{"compound": "VPt₇", "space_group": "I4/mmm", "method": "PET-OMat-S (machine-learned potential)", "remark": "without LO-TO splitting", "top optical phonon [cm-1]": 199}
{"compound": "Mo3Cr", "space_group": "Pm-3n", "system": "Co substituting for Cr, 1 in 8", "method": "HSE06", "density of states within about 0.4 eV of the Fermi level [states/eV per atom]": 0.525}
{"compound": "Ti₂Nb₂CN₃", "space_group": "P4mm", "method": "PET-OMat-S (machine-learned potential)", "lowest optical phonon at the zone centre (negative if imaginary) [cm⁻¹]": 129.7}
{"compound": "Cr₃NAs(100)", "space_group": "I4/mcm", "system": "10.5 Å thin film", "method": "PBEsol", "remark": "doubtful: the cells may be in different spin or electronic states, so their differences needn't come from the stated change", "net moment [μB/atom]": 0.30}
{"compound": "LiZn₂GaSe₄", "space_group": "I-42m", "system": "neutral antisite Ga on the Li sublattice (Ga(Li)), 40-atom cell, μ_i = μ_i(pure element)", "method": "r2SCAN", "defect formation energy [eV]": 3.55}
{"compound": "TiPt₄", "system": "(001)-cut slab, slab thickness of about 14 Å, indexed in the ordered cell, Pt atoms nearest the surface replaced with Ir", "method": "LDA", "density of states within about 0.2 eV of the Fermi level [states/eV per atom]": 0.849}
{"compound": "Au₈Ga₂Sb", "space_group": "P-1", "system": "neutral antisite Ga on the Au sublattice (Ga(Au)) (11-fold site), 33-atom cell, μ_i = μ_i(pure element)", "method": "PBEsol", "defect formation energy [eV]": -0.07}
{"compound": "KYIn2Cl6", "space_group": "R3", "system": "Ti substituting for Y, 1 in 4", "method": "LDA", "remark": "doubtful: it includes the strain energy of another functional's geometry", "substitution energy [eV]": 3.01}
{"compound": "Sn₅Ge₃Si₄", "space_group": "P1", "system": "neutral Si vacancy (V(Si)) (next to 1 Si and 3 Sn), 24-atom cell, μ_i = μ_i(pure element)", "method": "PET-OMAD-S (machine-learned potential)", "defect formation energy [eV]": 1.25}
{"compound": "Au5Ag", "space_group": "P-62m", "system": "(10-10) surface, 4.3 Å film", "method": "r2SCAN", "mean distance to the nearest neighbour [Å]": 2.799, "distance between the film's outermost nuclei [Å]": 2.810, "shortest distance between two atoms [Å]": 2.787}
{"compound": "Ni₉Ge₂As", "space_group": "P4/mmm", "system": "neutral As vacancy (V(As)), 48 atoms per supercell", "method": "PBEsol", "density of states within about 0.4 eV of the Fermi level [states/eV per atom]": 0.813}
{"compound": "AlGa₇B₁₆", "space_group": "P6/mmm", "method": "r2SCAN", "remark": "doubtful: the cell and its end members may not have kept one structure", "energy of mixing from AlB2 and GaB2 in the P6/mmm structure [meV/atom]": 6.591}